C2H2 adsorbed on Si-terminated TiSi(210) (axes b < c < a) / rev-vdW-DF2 / ΔE_ZPE upon adsorption 0.09 eV / q_ads (Bader) -1.82 e / ΔΦ (after minus before adsorption) at one adsorbate per 0.97 nm² -0.34 eV / highest harmonic vibrational frequency of the adsorbate 3013 cm^-1